Computed values

| Formula | Method | Remark | Result |
|---|---|---|---|
| isolated Ag adatom at the B-type step (triangular microfacet) on Cu(111) | transition-state theory on RPBE with r2SCAN+rVV10's prefactor | the same calculation in r2SCAN+rVV10 missed its lab check on barriers; only a scale, as the barrier is under 3 kT | k_terrace per path for hopping (T = 25 °C) 2.8e+11 s⁻¹; k_terrace per path for hopping (T = 100 °C) 3.7e+11 s⁻¹; k_terrace per path for hopping (T = 250 °C) 5.2e+11 s⁻¹; k_terrace per path for hopping (T = 400 °C) 6.3e+11 s⁻¹ |
| single Ru adatom at an A-type step on Ru(0001) | transition-state theory on PBEsol | the same calculation in r2SCAN+rVV10 missed its lab check on barriers | k_terrace per path for hopping (T = 25 °C) 11 s⁻¹; k_terrace per path for hopping (T = 100 °C) 2200 s⁻¹; k_terrace per path for hopping (T = 250 °C) 960000 s⁻¹; k_terrace per path for hopping (T = 400 °C) 2.8e+07 s⁻¹ |
| single Ir adatom at a B-type step on Ir(111) with Ni in every other edge site | transition-state theory on RPBE with PBEsol's prefactor | the same calculation in r2SCAN+rVV10 missed its lab check on barriers; the adatom is metastable, as it's lower once it enters or rearranges the surface; the added element's arrangement is assumed | k_terrace per path for hopping (T = 25 °C) 1.7e+06 s⁻¹; k_terrace per path for hopping (T = 100 °C) 2.9e+07 s⁻¹; k_terrace per path for hopping (T = 250 °C) 7.7e+08 s⁻¹; k_terrace per path for hopping (T = 400 °C) 4.7e+09 s⁻¹ |
| single Ag adatom at a step along the close-packed direction of Ag(100) | transition-state theory on PBEsol with r2SCAN+rVV10's prefactor | the same calculation in r2SCAN+rVV10 missed its lab check on barriers | k_terrace per path for hopping (T = 25 °C) 1900 s⁻¹; k_terrace per path for hopping (T = 100 °C) 130000 s⁻¹; k_terrace per path for hopping (T = 250 °C) 1.6e+07 s⁻¹; k_terrace per path for hopping (T = 400 °C) 2.3e+08 s⁻¹ |
| Cu monomer at a close-packed step on W(110) | transition-state theory on r2SCAN+rVV10 | this method missed its lab check on barriers; the slab's magnetism may be an artefact | k_terrace per path for hopping (T = 25 °C) 5.4e+06 s⁻¹; k_terrace per path for hopping (T = 100 °C) 6.4e+07 s⁻¹; k_terrace per path for hopping (T = 250 °C) 1.1e+09 s⁻¹; k_terrace per path for hopping (T = 400 °C) 5.2e+09 s⁻¹ |
| lone rhodium adatom at an A step on Rh(111) whose edge has titanium in every second site | transition-state theory on RPBE with PBEsol's prefactor | the same calculation in r2SCAN+rVV10 missed its lab check on barriers; the added element's arrangement is assumed | k_terrace per path for hopping (T = 25 °C) 5.4e+08 s⁻¹; k_terrace per path for hopping (T = 100 °C) 2.9e+09 s⁻¹; k_terrace per path for hopping (T = 250 °C) 1.9e+10 s⁻¹; k_terrace per path for hopping (T = 400 °C) 5.6e+10 s⁻¹ |
| Mo monomer at a close-packed step on Ta(110) | transition-state theory on PBEsol | the same calculation in r2SCAN+rVV10 missed its lab check on barriers | k_terrace per path for hopping (T = 25 °C) 550 s⁻¹; k_terrace per path for hopping (T = 100 °C) 47000 s⁻¹; k_terrace per path for hopping (T = 250 °C) 7.5e+06 s⁻¹; k_terrace per path for hopping (T = 400 °C) 1.2e+08 s⁻¹ |
| one adsorbed Mo atom at a step along the close-packed direction of Mo(110) with an alternating Mo–Sn edge | transition-state theory on PBEsol with r2SCAN+rVV10's prefactor | the same calculation in r2SCAN+rVV10 missed its lab check on barriers; the adatom is metastable, as it's lower once it enters or rearranges the surface; the added element's arrangement is assumed | k_terrace per path for hopping (T = 25 °C) 170 s⁻¹; k_terrace per path for hopping (T = 100 °C) 18000 s⁻¹; k_terrace per path for hopping (T = 250 °C) 3.7e+06 s⁻¹; k_terrace per path for hopping (T = 400 °C) 7e+07 s⁻¹ |
| single Al adatom at a step along the close-packed direction of Al(100) | transition-state theory on RPBE with r2SCAN+rVV10's prefactor | the same calculation in r2SCAN+rVV10 missed its lab check on barriers | k_terrace per path for hopping (T = 25 °C) 13000 s⁻¹; k_terrace per path for hopping (T = 100 °C) 740000 s⁻¹; k_terrace per path for hopping (T = 250 °C) 7.8e+07 s⁻¹; k_terrace per path for hopping (T = 400 °C) 1e+09 s⁻¹ |
| isolated Co adatom at the B-type step (triangular microfacet) on Pt(111) | transition-state theory on PBEsol | the same calculation in r2SCAN+rVV10 missed its lab check on barriers | k_terrace per path for hopping (T = 25 °C) 1.6e+08 s⁻¹; k_terrace per path for hopping (T = 100 °C) 1.2e+09 s⁻¹; k_terrace per path for hopping (T = 250 °C) 1.1e+10 s⁻¹; k_terrace per path for hopping (T = 400 °C) 4e+10 s⁻¹ |
| isolated Cu adatom at the B-type step (triangular microfacet) on Co(0001) | transition-state theory on r2SCAN+rVV10 with RPBE's prefactor | this method missed its lab check on barriers; only a scale, as the barrier is under 3 kT | k_terrace per path for hopping (T = 25 °C) 2e+11 s⁻¹; k_terrace per path for hopping (T = 100 °C) 3.1e+11 s⁻¹; k_terrace per path for hopping (T = 250 °C) 4.9e+11 s⁻¹; k_terrace per path for hopping (T = 400 °C) 6.4e+11 s⁻¹ |
| single Co adatom at an A step (with a square microfacet) of Ni(111) | transition-state theory on r2SCAN+rVV10 with RPBE's prefactor | this method missed its lab check on barriers; only a scale, as the barrier is under 3 kT | k_terrace per path for hopping (T = 25 °C) 4.1e+11 s⁻¹; k_terrace per path for hopping (T = 100 °C) 5.8e+11 s⁻¹; k_terrace per path for hopping (T = 250 °C) 8.8e+11 s⁻¹; k_terrace per path for hopping (T = 400 °C) 1.1e+12 s⁻¹ |
| a single Au adatom at an A step (with a square microfacet) of Au(111) | transition-state theory on PBEsol with r2SCAN+rVV10's prefactor | the same calculation in r2SCAN+rVV10 missed its lab check on barriers | k_terrace per path for hopping (T = 25 °C) 5.2e+09 s⁻¹; k_terrace per path for hopping (T = 100 °C) 1.6e+10 s⁻¹; k_terrace per path for hopping (T = 250 °C) 5.5e+10 s⁻¹ |